Computed values

ZrScTi2Ni8Zn4 in I4/mmm by GGA-PBEsol -> density of states within about 0.4 eV of the Fermi energy 0.754 states/eV per atom
ZnAsP in No. 5 by HSE (remark: doubtful: it includes the strain energy of another functional's geometry) -> E_form 0.1 eV per atom
Sc3Ir2Cd3 in No. 189 by DFT-LDA -> density of states within about 0.2 eV of the Fermi energy 0.679 states/eV per atom
HfPt7 in No. 225 by PET-OMAD-S (machine-learned potential) -> aggregate compressional wave velocity V_P 4.140 km/s, speed of sound (shear waves, polycrystal) 1.953 km/s, Debye temperature (elastic) 263.2 K